Calculated properties

According to Stillinger-Weber (force field), orthorhombic ordered Hg0.75Zn0.25Te (Amm2, #38) (pressurized to 1 GPa) has a lowest zone-center optical phonon frequency (negative if imaginary) of 39.02 cm⁻¹.

At the HSE03 level, orthorhombic TiV2Sn (Ama2, #40) shows a computed VBM–CBM gap of 0.00 eV.

At the r²SCAN+D3(BJ)-ATM level, rhombohedral LiLuSi2O6 (R-3, #148) shows an orientationally averaged effective hole mass (harmonic average) of 1.704 mₑ and a highest phonon frequency at q = 0 for the cell used in the calculation of 822.8 cm⁻¹.

At the PET-OMAD-S (machine-learned potential) level, tetragonal Zn3Ir (I4/mmm, #139) (in the Zn3Al lattice) shows a lowest zone-center optical phonon frequency (negative if imaginary) of 90.13 cm⁻¹.